DFT results

Formula & System & Method & Remark & Result \\
\hline
Ru(0001) surface with a 1/4 ML p(2×2) oxygen adlayer in hcp hollow sites & N atom (bonded to 3 C) of intact adsorbed NEt3, coverage 0.99 × 10¹⁴ cm⁻² & r2SCAN ΔSCF on r2SCAN+rVV10 geometries & its lab check passed, but had no case like this & N 1s core-electron binding energy (CEBE) from E$_{F}$ on a scale anchored to one measured line 398.67 eV \\
SiH$_{2}$Cl$_{2}$ adsorbate on Mo$_{5}$Si$_{3}$(110), Si-terminated & - & rev-vdW-DF2 & this method missed its lab check & surface binding energy of the adsorbate, E$_{b}$ (negative if bound) -1.37 eV; formation energy w.r.t. HCl(g) + SiH$_{4}$(g) + H$_{2}$(g) -2.96 eV \\
gas-phase dissociative electron attachment e⁻ + AlCl2(NHtBu) → AlCl(NHtBu) + Cl⁻ & - & PBE0-D3(BJ)//ωB97X-D3(BJ) & not checked against measurements & thermochemical threshold E$_{th}$(0 K) 1.40 eV \\
rs-ZnO with 25 cation% Cd & zero stress, one Zn$_{36}$Cd$_{12}$O$_{48}$ special quasirandom structure (SQS) & LDA & not checked against measurements & lattice parameter a 4.332 Å \\